DFT results

1. Sb$_{2}$Te$_{2}$Se(0001) with a MgO$_{2}$H$_{2}$(0001) overlayer: r2SCAN+rVV10 work of separation (WoS) 0.230 J/m^2, shortest nearest-neighbor distance across the interface 2.62 Å, interface dipole barrier -0.195 eV